First-principles data

| Compound | Space group | System | Functional | Remark | in-plane migration barrier, (001) plane [eV] | Highest transition-state energy among the impurity hops, referenced to the ground-state impurity–vacancy complex [eV] |
|---|---|---|---|---|---|---|
| V₂AlC (vanadium aluminum carbide) | P6₃/mmc, hexagonal | vacancy-mediated Ga diffusion, substitutional on the Al site, paired with V_Al | optB86b-vdW on r²SCAN geometries | not checked against measurements; activation energies built on it missed their lab check | 0.74 | 0.60 |